Q: What does DFT (PBEsol) give for RuRh2Al3 [P4/mmm]?
A: The density of states within about 0.2 eV of the Fermi level is 0.275 states/eV per atom.

Q: What does DFT (PBEsol) give for tetragonal AgSe [I4/m] (uniaxial [001] strain of -2.4%)?
A: The density of states within about 0.2 eV of the Fermi level is 0.313 states/eV per atom, the energy relative to the unstrained cell is 5.825 meV/atom and the uniaxial stress, positive in tension is -3.348 GPa.

Task: estimate the DFT (PBEsol) result for hexagonal SrAuAs [P-6m2] ((0001) in-plane biaxial strain of +2.4%).
Answer: density of states within about 0.2 eV of the Fermi level 0.047 states/eV per atom, energy relative to the unstrained cell 15.74 meV/atom and mean in-plane stress, positive in tension 4.241 GPa

Task: estimate the HSE06 hybrid DFT result for cubic Sr$_{2}$VPtO$_{6}$ [Fm-3m] (remark: doubtful).
Answer: density of states within about 0.2 eV of the Fermi level 0.149 states/eV per atom

Q: What does DFT (PBEsol) give for PtCoNi2B4 [Pm]?
A: The density of states within about 0.2 eV of the Fermi level is 0.507 states/eV per atom.

Task: estimate the r2SCAN meta-GGA result for trigonal MoSiO$_{2}$ [P3m1] (under an applied pressure of 1 GPa).
Answer: density of states within about 0.2 eV of the Fermi level 0.297 states/eV per atom and mean Fermi velocity 5.924 10⁵ m/s

Task: estimate the r2SCAN meta-GGA result for monoclinic Zr$_{4}$Au [C2/m].
Answer: density of states within about 0.2 eV of the Fermi level 1.049 states/eV per atom

Q: What does PBEsol+SOC give for cubic Co$_{3}$Ge [Fm-3m]?
A: The density of states within about 0.2 eV of the Fermi level is 1.357 states/eV per atom, the largest spin moment on one atom is 1.466 μB and the largest orbital moment on one atom, in size is 0.130 μB.

Task: estimate the HSE06 hybrid DFT result for tetragonal Ni$_{5}$CuP [P4/mmm].
Answer: density of states within about 0.2 eV of the Fermi level 0.440 states/eV per atom

Q: What does MS0 give for hexagonal Cr [P6$_{3}$/mmc]?
A: The density of states within about 0.2 eV of the Fermi level is 1.055 states/eV per atom and the mean Fermi velocity is 3.618 10⁵ m/s.

Q: What does revTPSS give for tetragonal ordered AlZrTe$_{0.5}$Se$_{0.5}$ [P4mm] (ε$_{biax}$ = +2% in the (110) plane, all other strains zero)?
A: The density of states within about 0.2 eV of the Fermi level is 0.706 states/eV per atom, the energy relative to the unstrained cell is 9.736 meV/atom and the mean in-plane stress, positive in tension is 3.370 GPa.

Q: What does r2SCAN meta-GGA give for orthorhombic Hf$_{3}$InP [Cmcm] (uniaxial [010] strain of +2.4%)?
A: The density of states within about 0.2 eV of the Fermi level is 0.653 states/eV per atom.

Q: What does rMS-RPBEl give for In2BiTe [R-3m]?
A: The density of states within about 0.2 eV of the Fermi level is 0.373 states/eV per atom and the mean Fermi velocity is 10.12 10⁵ m/s.

Task: estimate the HISS result for RuCo3Pt2Ni2 [P-4m2] (at 4 GPa).
Answer: density of states within about 0.2 eV of the Fermi level 0.340 states/eV per atom, spin polarisation near the Fermi level -40.37 % and largest spin moment on one atom 2.280 μB

Task: estimate the DFT-LDA result for MnNiS2 [P-4m2].
Answer: density of states within about 0.2 eV of the Fermi level 0.565 states/eV per atom and mean Fermi velocity 2.966 10⁵ m/s

Task: estimate the rVV10 result for rhombohedral GeSb [R3m] (at the lattice parameters of SiSb).
Answer: density of states within about 0.2 eV of the Fermi level 0.115 states/eV per atom, shear modulus (Hill average) 19.40 GPa, Young's modulus (Hill average) 49.89 GPa, elastic constant C11 96.24 GPa, elastic constant C12 33.97 GPa and elastic constant C13 20.10 GPa

Q: What does optB86b-vdW give for CsCl-type ThBi?
A: The density of states within about 0.2 eV of the Fermi level is 1.087 states/eV per atom, the mean Fermi velocity is 3.755 10⁵ m/s, the shear modulus (Hill average) is 30.48 GPa, the Young's modulus (Hill average) is 81.09 GPa, the elastic constant C11 is 111.5 GPa and the elastic constant C12 is 63.64 GPa.

Task: estimate the r2SCAN meta-GGA result for tetragonal Al$_{5}$SiS$_{4}$ [I4/m].
Answer: density of states within about 0.2 eV of the Fermi level 0.235 states/eV per atom

Q: What does OFR2 give for FeNi2Au [R-3m] (+1.5% biaxial strain in the (0001) plane)?
A: The density of states within about 0.2 eV of the Fermi level is 0.951 states/eV per atom, the mean Fermi velocity is 3.304 10⁵ m/s, the spin polarisation near the Fermi level is -67.32 % and the largest spin moment on one atom is 2.948 μB.

Q: What does r2SCAN meta-GGA give for orthorhombic Ta$_{7}$In [Cmmm] (under an applied pressure of 6 GPa)?
A: The density of states within about 0.2 eV of the Fermi level is 0.734 states/eV per atom.

Q: What does AM05 give for monoclinic Ta$_{2}$Ir$_{3}$Co$_{3}$ [Pm]?
A: The density of states within about 0.2 eV of the Fermi level is 0.685 states/eV per atom.

Q: What does WC give for rhombohedral ordered SnS$_{0.2}$Te$_{0.8}$ [R-3m] (at the lattice parameters of Ge$_{5}$STe$_{4}$)?
A: The density of states within about 0.2 eV of the Fermi level is 0.114 states/eV per atom.

Task: estimate the r2SCAN meta-GGA result for cubic TiFe$_{4}$Ir [F-43m] (up-up-down-down spin configuration).
Answer: density of states within about 0.2 eV of the Fermi level 1.112 states/eV per atom and largest spin moment on one atom 2.336 μB

Task: estimate the r2SCAN meta-GGA result for orthorhombic Hf$_{4}$Zr$_{2}$GaBi$_{2}$ [Amm2].
Answer: density of states within about 0.2 eV of the Fermi level 0.335 states/eV per atom

Q: What does r²SCAN+SOC give for KRuO3 [P21/m]?
A: The density of states within about 0.2 eV of the Fermi level is 0.314 states/eV per atom, the largest spin moment on one atom is 0.630 μB and the largest orbital moment on one atom, in size is 0.023 μB.

Q: What does DFT-LDA give for Fe2Co2Si [R-3m] (on the lattice of Fe2Co2Al)?
A: The density of states within about 0.2 eV of the Fermi level is 0.755 states/eV per atom, the spin polarisation near the Fermi level is -27.66 %, the largest spin moment on one atom is 2.241 μB, the magnetocrystalline anisotropy (positive for an easy axis) is 0.077 meV/atom, the magnetocrystalline anisotropy per volume (positive for an easy axis) is 1.149 MJ/m³ and the orbital moment of the most magnetic element is 0.049 μB.

Q: What does HSE12s give for Nb3Ru4In [R-3m] (+1.5% biaxial strain in the (0001) plane)?
A: The density of states within about 0.2 eV of the Fermi level is 0.688 states/eV per atom, the energy relative to the unstrained cell is 9.381 meV/atom and the mean in-plane stress, positive in tension is 6.236 GPa.

Q: What does r²SCAN-L give for monoclinic Y$_{2}$Zn$_{2}$Cu [C2/m] (at the lattice parameters of La$_{2}$Zn$_{2}$Cu)?
A: The density of states within about 0.2 eV of the Fermi level is 0.780 states/eV per atom.

Task: estimate the HSEsol result for trigonal SrLaPt$_{2}$P$_{2}$ [P-3m1] ((0001) in-plane biaxial strain of +1%).
Answer: density of states within about 0.2 eV of the Fermi level 0.155 states/eV per atom

Task: estimate the HISS result for monoclinic In$_{4}$AlN$_{3}$As$_{2}$ [Cm].
Answer: density of states within about 0.2 eV of the Fermi level 0.037 states/eV per atom

Q: What does HSE06 hybrid DFT give for SbBPAs [R3m]?
A: The density of states within about 0.2 eV of the Fermi level is 0.189 states/eV per atom and the mean Fermi velocity is 15.56 10⁵ m/s.

Q: What does N12 give for rhombohedral MoNi$_{3}$Ag$_{4}$ [R3m] (at the lattice parameters of CoNi$_{3}$Ag$_{4}$)?
A: The density of states within about 0.2 eV of the Fermi level is 0.902 states/eV per atom, the spin polarisation near the Fermi level is -27.73 % and the largest spin moment on one atom is 0.416 μB.